DFT results

LC-ωPBE-D3(BJ)/SMD//B3LYP-D4 gives the wet-etch step in which aqueous OH⁻ breaks the Ge-Si bond of the SiGe cluster model GeHF2-SiH3 (3 added explicit waters, c(etchant) = 1 mol/L, along the associative path) (remark: this method missed its lab check; no saddle was found, so a constrained structure stands in for it) a Gibbs free energy of TS2 (Ge–Si bond cleavage) relative to the separated reactants at 25 °C of 98.7 kJ/mol.

PBEsol at r²SCAN's lattice predicts that a C_Si center in 4H-silicon carbide (space group No. 186) (4H polytype, charge 0, C3v symmetry, local vibrational mode: the highest of 3, mostly of atoms other than the defect's C, in a phonon gap) (remark: its lab check passed, but had no case like this) has a harmonic vibrational wavenumber of 722 cm-1.

ωB97M-V without VV10//ωB97X-D3(BJ) predicts that gaseous AsOBr3 (name: tribromooxoarsenic) (remark: not checked against measurements) has a static electronic polarizability (α_xx + α_yy + α_zz)/3 of 15.0 Å3.

r²SCAN-D4/SMD//B3LYP-D4 with 12 explicit outer waters predicts that the reaction of aqueous [BiF(H2O)7]2+ with F- to form [BiF2(H2O)5]+ and 2 H2O (remark: the same calculation in ωB97M-V/SMD missed its lab check; the method's mean absolute error on like measurements is 1.9 log units) has a lg K for complex formation at 25 °C of 3.5.